DFT results

compound	space group	case	functional	α$_{sol}$ (200 nm insulator film, DMFT) [%]
VWO4	P2/c	double counting: following, bands: r2scan, kelvin: 600, wavelength: 633	r²SCAN+DMFT at 600 K with no U on the anions	39